Calculated properties

At the r²SCAN+rVV10 level, tetragonal Ga5 Ti2 Zr1 (space group P4/mbm) shows a shear modulus of 78 GPa and a Young's modulus of 193 GPa.